Calculated properties

clean rutile TiO2(110) slab, ordered monolayer of the sulfonic acid C18H38O3S (R-SO3H → RSO3* + H*, R = octadecyl, H* on a surface anion) / BEEF-vdW on rev-vdW-DF2 geometries (remark: not checked against measurements; sensitive to the slab's thickness; a small difference, which magnifies errors) / incremental reaction energy per added molecule (2.61 → 3.49 nm⁻², negative if exothermic): -2.1 eV
adsorbate-free Al(111) surface, ordered monolayer of the carboxylic acid C12H22O2 (R-COOH → RCOO* + ½ H2, R = undec-10-enyl) / r2SCAN+rVV10 on rev-vdW-DF2 geometries (remark: not checked against measurements; a thicker slab binds a little more weakly; a small difference, which magnifies errors) / incremental reaction energy per added molecule (3.63 → 4.15 nm⁻², negative if exothermic): -2.8 eV / incremental reaction energy per added molecule (4.15 → 4.84 nm⁻², negative if exothermic): -2.6 eV
bare Rh(111), ordered monolayer of the amine C18H39N (R-NH2 → RNH2*, R = octadecyl) / rev-vdW-DF2 (remark: not checked against measurements; a small difference, which magnifies errors) / incremental reaction energy per added molecule (4.02 → 4.60 nm⁻², negative if exothermic): -1.6 eV / incremental reaction energy per added molecule (4.60 → 5.36 nm⁻², negative if exothermic): -1.5 eV
hydroxylated rutile SnO2(110), with 4.7 terminal OH and 4.7 bridging OH per nm², ordered monolayer of the aminosilane C14H16F17NSi (O-H* + R-SiMe2(NMe2) → O-SiMe2R* + HNMe2, R = 1H,1H,2H,2H-perfluorodecyl) / BEEF-vdW on rev-vdW-DF2 geometries (remark: not checked against measurements; sensitive to the slab's thickness; a small difference, which magnifies errors) / incremental reaction energy per added molecule (2.33 → 3.11 nm⁻², negative if exothermic): 1.2 eV
bare CoSi2(111), ending in a Si-Co-Si trilayer, ordered monolayer of the thiol C12H26S (R-SH → RS* + ½ H2, R = dodecyl) / rev-vdW-DF2 (remark: not checked against measurements; a small difference, which magnifies errors) / incremental reaction energy per added molecule (3.28 → 4.10 nm⁻², negative if exothermic): -2.1 eV / incremental reaction energy per added molecule (4.10 → 5.47 nm⁻², negative if exothermic): 1.6 eV
bare Ag(111), ordered monolayer of the thiol C7H8S (R-SH → RS* + ½ H2, R = benzyl) / r2SCAN+rVV10 on rev-vdW-DF2 geometries (remark: not checked against measurements; without the metal adatoms that real thiolates bind; a small difference, which magnifies errors) / incremental reaction energy per added molecule (3.47 → 3.97 nm⁻², negative if exothermic): -1.4 eV / incremental reaction energy per added molecule (3.97 → 4.63 nm⁻², negative if exothermic): -1.9 eV